CsNa<sub>2</sub>SbSe<sub>4</sub> (I-42m), As<sub>Se</sub>, 1/16 substitution | HISS | theoretical widest gap near the Fermi level 1.741 eV | theoretical gap between filled and empty levels 1.741 eV | net spin moment of the cell 1 μB | largest spin moment on one atom 0.489 μB
FrRb<sub>2</sub>TaTe<sub>4</sub> (I-42m) | HSE | theoretical widest gap near the Fermi level 2.075 eV | theoretical gap between filled and empty levels 2.075 eV
CaMo<sub>6</sub>Te<sub>6</sub> (P-6), neutral Ca<sub>Mo</sub> (site 1 of 2), cell size N<sub>atoms</sub> = 26 | LDA | theoretical widest gap near the Fermi level 0.396 eV | theoretical gap between filled and empty levels 0.396 eV
Sc<sub>3</sub>Ga<sub>2</sub>Al<sub>3</sub>P<sub>8</sub> (Cmm2), neutral V<sub>Sc</sub> (site 2 of 2), cell size N<sub>atoms</sub> = 32 | PBE0 (remark: doubtful: the cell, or its vacuum, may be too small for this result) | theoretical widest gap near the Fermi level 0.747 eV | theoretical gap between filled and empty levels 0.000 eV | net spin moment of the cell 0.000 μB | largest spin moment on one atom 0.000 μB